formula; space group; case; functional; result
delafossite silver ferrite; R3̄m; temperature: 300, grain: 50; r2SCAN+U; "four-phonon scattering fraction for heat-carrying modes at 300 K from the Boltzmann transport equation with r2SCAN+U 17.1 %; r2SCAN+U BTE phonon MFP at 50% thermal conductivity accumulation at 300 K 48.9 nm; normalised phonon thermal conductivity κph/κph,bulk at grain size d = 50 nm and T = 300 K (r2SCAN+U) 52 %"
VSiO₃; R3̄; temperature: 300; r2SCAN+U; "four-phonon scattering fraction for heat-carrying modes at 300 K from the Boltzmann transport equation with r2SCAN+U 1.6 %; r2SCAN+U BTE phonon MFP at 50% thermal conductivity accumulation at 300 K 77.9 nm"
Cu₂SiO₄; I4₁/amd; temperature: 300; r2SCAN+U; "four-phonon scattering fraction for heat-carrying modes at 300 K from the Boltzmann transport equation with r2SCAN+U 8.2 %; r2SCAN+U BTE phonon MFP at 50% thermal conductivity accumulation at 300 K 50.9 nm; relative increase in r²SCAN+U κph at T = 300 K with isotope scattering switched off 1.8 %"
Cs3NiO3; P-1; temperature: 300; r2SCAN+U; "four-phonon scattering fraction for heat-carrying modes at 300 K from the Boltzmann transport equation with r2SCAN+U 15.2 %; r2SCAN+U BTE phonon MFP at 50% thermal conductivity accumulation at 300 K 8.4 nm"
CuMnPt₂O₆; Cmmm; temperature: 300; r2SCAN+U; "four-phonon scattering fraction for heat-carrying modes at 300 K from the Boltzmann transport equation with r2SCAN+U 11.8 %; r2SCAN+U BTE phonon MFP at 50% thermal conductivity accumulation at 300 K 123.0 nm"
Mg2Mo3O8; P63mc; -; r2SCAN+U; four-phonon scattering fraction for heat-carrying modes at 300 K from the Boltzmann transport equation with r2SCAN+U 2.0 %
AgPb₂Cu₂V₃O₁₂; I4₁/a; temperature: 300; r2SCAN+U; "four-phonon scattering fraction for heat-carrying modes at 300 K from the Boltzmann transport equation with r2SCAN+U 17.5 %; r2SCAN+U BTE phonon MFP at 50% thermal conductivity accumulation at 300 K 0.9 nm"
Ca₅MnCl₁₂; C2/m; -; r2SCAN+U+rVV10; "four-phonon scattering fraction for heat-carrying modes at 300 K from the Boltzmann transport equation with r2SCAN+U 18.0 %; r2SCAN+U BTE phonon MFP at 50% thermal conductivity accumulation at 300 K 10.9 nm"
NiMn(BO₃)₂; R3̄; temperature: 300; r2SCAN+U; "four-phonon scattering fraction for heat-carrying modes at 300 K from the Boltzmann transport equation with r2SCAN+U 3.0 %; r2SCAN+U BTE phonon MFP at 50% thermal conductivity accumulation at 300 K 60.7 nm"
GeW18O38; P3; temperature: 300, grain: 50; r2SCAN+U; "four-phonon scattering fraction for heat-carrying modes at 300 K from the Boltzmann transport equation with r2SCAN+U 1.1 %; r2SCAN+U BTE phonon MFP at 50% thermal conductivity accumulation at 300 K 237.1 nm; normalised phonon thermal conductivity κph/κph,bulk at grain size d = 50 nm and T = 300 K (r2SCAN+U) 24 %"
Ag₄NiMnAl₂O₈; P2/m; temperature: 300; r2SCAN+U; "four-phonon scattering fraction for heat-carrying modes at 300 K from the Boltzmann transport equation with r2SCAN+U 15.7 %; r2SCAN+U BTE phonon MFP at 50% thermal conductivity accumulation at 300 K 40.7 nm"
Ti₅V₂O₁₃; P1̄; temperature: 300; r2SCAN+U; "four-phonon scattering fraction for heat-carrying modes at 300 K from the Boltzmann transport equation with r2SCAN+U 9.9 %; r2SCAN+U BTE phonon MFP at 50% thermal conductivity accumulation at 300 K 29.0 nm"